DFT results

Formula, Space group, Case, Method, Remark, Result
α-quartz SiO2, P3_221, "pair made of an As atom occupying a Si lattice site and a C atom occupying a Si lattice site (AsSi–CSi), charge 0, spin 1/2, about C1 symmetry, nucleus: O with 1 C at 1.38 Å and 1 As at 1.90 Å, 1.9 Å from the atom with the most spin", HSE06 hybrid DFT, this charge is never the stable one, N_p↑ − N_p↓ in the atom's PAW sphere 0.237 electrons
"N2H4 on unpassivated, bare Cu(111)", -, "molecular adsorbate, areal density 1.14 nm⁻²", r²SCAN+rVV10, -, "Q_Bader(adsorbate), net 0.11 e; work function shift upon adsorption -1.59 eV"
amorphous Al2O3 with 7.2 OH per nm², -, "reaction MoF6 → MoF5* + F* at a full inhibitor layer of butylphosphonic acid (bound by BuPO3H2 + OH* → PC4H10O3* + H2O; 5.4 per nm²), 1.11 nm² cell, gas at 10 Pa", transition-state theory on rev-vdW-DF2//r²SCAN+rVV10, "not checked against measurements; from a constrained structure, not a true saddle; one patch of a glass that a learned potential made; the reference layer relaxed to a lower form; the slab has a lower form; with estimated vibrations", "log10 of the first-order rate constant for reaction of the adsorbed species, in s⁻¹, at 400 °C -34.8"
c-CH(O)CHCH2CH2CHCH/Ir(211), -, -, RPBE//rev-vdW-DF2, the same calculation in rev-vdW-DF2 missed its lab check, "formation energy E_f with respect to gaseous H2O, CH4 and H2 6.92 eV"
HN(CH3)2 on the Si-terminated C49-TiSi2(021) surface (a < c < b), -, -, rev-vdW-DF2, -, minimum adsorbate–surface N–Si distance 2.06 Å; C–N bond length in the adsorbate 1.48 Å
reaction MoF5* + BH2* → MoF4* + BH2F* on Mo(110) precovered with 23.2 B per nm², -, slab area 1.12 × 10⁻¹⁴ cm² per cell, harmonic transition-state theory on rev-vdW-DF2, "this method missed its lab check on clean surfaces' barriers; an adsorbed state may be short-lived; a ligand has nearly left the adsorbed molecule; a bond is so stretched that an adsorbate may be little more than its pieces; the barrier may be too low, as DFT didn't follow the whole path; only an estimate, as no saddle converged; further bonds break past the saddle", log10 of the reverse reaction rate per site in s⁻¹ at unit coverages and 300 °C -5.6
gas-phase reaction PCl2 → PCl + Cl, -, -, PBE0-D3(BJ), -, bond dissociation energy at 298 K (as an enthalpy) 329.2 kJ mol⁻¹; molar reaction entropy Δ_rS_m at 298 K and 1 bar 115 J/(mol K)
Mo((CH3)3CN)2 adsorbed on Si-terminated tetragonal MoSi2(112), -, -, rev-vdW-DF2, -, longest C-N bond length in the adsorbate 1.49 Å
MeSO3H adsorbed on amorphous Si3N4 with 4.3 NH2 and 4.3 NH per nm², -, "molecular adsorbate, areal density 0.86 nm⁻²", ωB97M-V//r²SCAN+rVV10, "not checked against measurements; one small patch, and a learned potential made the glass; the surface is metastable, as it has a lower form; at best metastable, as a reacted form is lower in r2SCAN+rVV10", adsorption energy E_ads (negative = exothermic) -0.72 eV
N on O's site in amorphous InGaZnO4, -, "at an O site originally bonded to Ga at 1.83 Å, Zn at 1.93 Å, Zn at 1.96 Å", r2SCAN meta-GGA, "a learned potential made the glass; not checked against measurements, and a related check on crystals missed; one site in one model", "V_O filling energy per ½N2 (charge 0 vacant, -1 occupied, ε_F at the CBM, negative if energy is released) 0.41 eV; V_O filling energy per ½N2 (charge +2 vacant, -1 occupied, ε_F at the CBM, negative if energy is released) 1.38 eV"
the sublimation 1/2 Ir2(C3H3N2)2(CO)4(s) → IrC5H3N2O2(g) (C3H3N2 has SMILES c1cn[n-]c1), -, "molecular crystal, space group Pnma, 4 formula units per primitive cell, hypothetical packing copied from the Rh analogue", r²SCAN+rVV10//rev-vdW-DF2, the same calculation in rev-vdW-DF2 missed its lab check on differences between like compounds, magnitude of the static lattice energy (vibrations neglected) 207.2 kJ mol⁻¹; ΔH_sub(298 K) estimated as ΔE_static − 2RT 202.2 kJ mol⁻¹
"initially bare InP(110), after adsorbing 4.1 HCl per nm²", -, 1.47 nm² cell, HSE06//r²SCAN+rVV10, r2SCAN+rVV10 missed its lab check on level shifts, "ΔV_vac relative to the unmodified surface, referenced to the bulk-like potential in the slab interior 1.26 eV"
gas-phase dissociation GeMe2(NMe2) → GeMe(NMe2) + CH3, -, -, PBE0-D3(BJ)//ωB97X-D3(BJ), not checked against measurements, BDE(0 K) 1.52 eV
"freestanding (001)-oriented Hf0.5Zr0.5O2 thin film 6 cation layers thick, cut from the ferroelectric orthorhombic Pca2_1 phase", -, "polar axis c, Hf and Zr in alternate planes, 1×2 cell, with 2 × (OH⁻ added on the positive face and H⁺ added on the negative face), doped with 2 N for O and 1 O vacancy per 53 Å² cell, dopants in the middle layers", r²SCAN+rVV10, not checked against measurements; includes the doped film's leaving its phase; sensitive to the arrangement of H; the k-mesh can miss a band edge, ionization energy I at the face with positive polarization charge 5.73 eV; ionization energy of the negative polar surface 6.60 eV; electron affinity (positive polarization face) 2.66 eV; electron affinity (negative polarization face) 3.52 eV; calculated band gap (counting any surface states) 3.08 eV
N(CH3)3 loss from AlH2(N(CH3)3)* to give AlH2* + N(CH3)3* on Al3Ti(110) (Al-terminated), -, -, r²SCAN+rVV10//rev-vdW-DF2, the same calculation in rev-vdW-DF2 missed its lab check, activation barrier relative to the adsorbed reactant 0.73 eV
wurtzite AlN, -, "pair made of a Li atom occupying an Al lattice site and a Ti atom occupying an Al lattice site (LiAl–TiAl), global-minimum configuration found for each charge state", r2SCAN meta-GGA, its two charges lie on unlike sites or axes; not checked against measurements, (-1/0) level relative to the valence band maximum 0.87 eV; pressure coefficient of ε(0/-1) − E_V -4 meV/GPa; d[E_C − ε(0/-1)]/dP 46 meV/GPa
the reaction Ti(NH3)CpCl3* → Ti(HCl)(NH2)CpCl2* on N/Ti-terminated TiN(100), -, -, RPBE//rev-vdW-DF2, this method puts whole depositions too far uphill, ΔE_r (each adsorbed species calculated separately) 1.28 eV
wet-etch reaction in which aqueous F⁻ breaks the Si-H bond of a Si(GeH3)(OH)2-H cluster modeling SiGe, -, "3 additional explicit water molecules, 1 M etchant, associative mechanism", ωB97M-V/SMD//B3LYP-D4, this method missed its lab check, ΔG of the product complex vs. separated reactants (25 °C) -63.7 kJ mol⁻¹
C, Fd-3m, "Fe on a lattice site (FeC), neutral defects at 1e20 cm⁻³", r²SCAN + T-matrix and Boltzmann transport, this method missed its lab check, lattice thermal conductivity at 300 K with defect scattering from the mass difference only 674 W m⁻¹ K⁻¹; lattice thermal conductivity at 300 K with defect scattering from force-constant changes only 1060 W m⁻¹ K⁻¹
"In-Ga-Zn oxide (amorphous, 2:1:3 metal atomic ratio)", -, "O vacancy (charge +1; the missing O was bonded to 2 In and 2 Zn; nearest metals Zn at 2.0 Å, In at 2.1 Å, In at 2.4 Å, Zn at 2.8 Å and In at 3.4 Å)", HSE06 on r²SCAN geometries, not checked against measurements; a learned potential made the glass; it may ionize in a larger cell; this form is never the stable one in HSE06, "standard deviation of the complete electron paramagnetic resonance line shape from hyperfine coupling to indium, gallium and hydrogen nuclei 438.1 mT; standard deviation of the full EPR spectrum due to In, Ga and H hyperfine splittings excluding the largest-contributing nucleus 26.4 mT; spin-density participation ratio normalised to a cell of about 160 atoms 0.039"
polar orthorhombic (Pca21) ZrO2 with Y on 6.25% of the cation sites and compensating vacancies on 1.56% of the O sites, -, "(001) film at +1% biaxial strain, one quasi-random Zr30Y2O63 cell, uniform polarization reversal with the polar and spacer layers swapping roles", r²SCAN+rVV10, this method missed its lab check; real films switch at far lower fields, "theoretical intrinsic coercivity from the steepest slope of the polarization-reversal path, forward 13.7 MV/cm; intrinsic switching field from the maximum slope of the energy path, backward 33.3 MV/cm"
"In-Ga-Zn oxide (amorphous, 1:3:2 metal atomic ratio)", -, "O atom (bonded to 2 Ga and 1 Zn; 3.07 Å from the defect) at an O vacancy (charge 0; the missing O was bonded to 2 Ga and 1 Zn; nearest metals Ga at 1.5 Å, Ga at 1.8 Å, Zn at 2.7 Å, Ga at 3.4 Å and Zn at 3.5 Å)", r2SCAN meta-GGA, such values missed their lab check; a learned potential made the glass, ¹⁷O quadrupole coupling constant (C_Q) -2.81 MHz; quadrupolar asymmetry 0.79
amorphous In-Ga-Zn oxide (In:Ga:Zn = 1:4:1), -, "Ga atom (neighbours O at 1.82, 1.86, 1.86 and 1.92 Å; nearest metal Ga at 3.06 Å; 2.2 Å from the defect) at an O vacancy (charge +2; the missing O was bonded to 3 Ga; nearest metals Ga at 2.0 Å, Ga at 2.1 Å, Ga at 2.2 Å, Ga at 2.9 Å and Ga at 3.5 Å)", HSE06 ΔSCF on r²SCAN geometries, "not checked against measurements; a learned potential made the glass; includes a lasting rearrangement of the glass; without the cell's charged background, about 0.2 eV higher per unit of positive charge", Ga 2p BE shift vs. mean Ga BE of the defect-free film 0.58 eV
clean (010) facet of β-Ga2O3, -, "ligand transfer O* + NbF5 → O-NbF4* + F*, which hands F to a top Ga atom (originally bonded to 3 O), periodic surface cell, 1.37 nm² in area", rev-vdW-DF2//r²SCAN+rVV10, "not checked against measurements; the surface is metastable, as it has a lower form", ΔE from the separated reactants to the product -3.72 eV
two-atom system of uncharged N and Y in free space, -, "lowest-energy state found, with respect to the isolated atoms", scalar-relativistic LDA, not checked against measurements, interaction energy at a separation of 0.45 Å 787.9 eV; interaction energy at a separation of 0.5 Å 585.1 eV; interaction energy at a separation of 0.6 Å 339.6 eV; interaction energy at a separation of 0.7 Å 199.8 eV; interaction energy at a separation of 0.8 Å 115.5 eV; interaction energy at a separation of 0.9 Å 65.15 eV
"Sc- and Ta-codoped o-ZrO2 (Pca2₁), Sc at 3.12% and Ta at 3.12% of the cation sublattice", -, "no applied stress, random alloy modelled by one Zr30ScTaO64 SQS, single-domain, axis convention: 1 the longest axis, 3 parallel to P on the fluorite-referenced branch", DFT-LDA, not checked against measurements, "piezo coefficient d33 -3.4 pm/V; piezo coefficient d31 -0.9 pm/V; piezo coefficient d32 -2.8 pm/V; piezo coefficient d15 -2.1 pm/V; piezo coefficient d24 8.9 pm/V; effective d33,f of a film clamped by its substrate, along c -4.70 pm/V"
amorphous In-Ga-Zn oxide (In:Ga:Zn = 1:1:2), -, "O atom (neighbours Zn at 1.98 Å (which has 3 O), In at 2.08 Å (6 O), In at 2.16 Å (6 O); 3.37 Å from the defect) at an O vacancy (charge 0; the missing O was bonded to 1 In and 2 Zn; nearest metals In at 1.8 Å, Zn at 1.8 Å, Zn at 2.2 Å, Zn at 2.8 Å and In at 3.4 Å)", r2SCAN meta-GGA, such values missed their lab check; a learned potential made the glass, ¹⁷O quadrupole coupling constant (C_Q) 3.10 MHz; quadrupolar asymmetry 0.79
isolated slab with 16 metal-atom layers built from bulk P21/c HfO2 in the (-101) orientation, -, pristine surface, r²SCAN+rVV10, not checked against measurements, mean effective coordination number CN_eff for cation plane 1 from the top surface and its counterpart from the bottom surface 5.0; mean effective coordination number CN_eff for cation plane 2 from the top surface and its counterpart from the bottom surface 6.8; mean effective coordination number CN_eff for cation plane 3 from the top surface and its counterpart from the bottom surface 6.7; mean effective coordination number CN_eff for cation plane 4 from the top surface and its counterpart from the bottom surface 6.8; mean effective coordination number CN_eff for cation plane 5 from the top surface and its counterpart from the bottom surface 6.8; mean effective coordination number CN_eff for cation plane 6 from the top surface and its counterpart from the bottom surface 6.8
Mn in fcc Rh (at the Σ5 (001) twist GB), -, "occupying Rh lattice sites, 2.77 solutes per nm²", DFT-LDA, -, moment on the Mn solute atom 3.39 μ_B
isolated La atom dissolved interstitially in a-C:H (H atomic fraction 36%), -, "charge state q = 0, lowest-energy site per supercell, averaged over supercells", PBEsol on r²SCAN geometries, not checked against measurements; the glass is a bond-switching model; the glass settled further in some cells, E_sol (ref. bulk La) 0.40 eV; solution energy relative to a free La atom -4.34 eV
gaseous trimethylsilane (SiHMe3), -, "Si atom (bonded to H and 3 C), isolated molecular species", RPBE ΔSCF on r²SCAN+rVV10 geometries, -, "Si 2p3/2 core ionization energy (vacuum-level reference, calibrated using one measured peak) 105.92 eV; Si 2p3/2 core-level shift with respect to Si bound to 4 H atoms in gaseous SiH4 -1.18 eV"
gas-phase dissociative ionization e⁻ + Cu(acac)(N2) → Cu(N2) + acac⁺ (rearranged) + 2 e⁻, -, acac: acetylacetonato, r²SCAN-D4//ωB97X-D3(BJ), "not checked against measurements; a ligand is only loosely held, with no true bond", thermochemical threshold E_th(0 K) 13.03 eV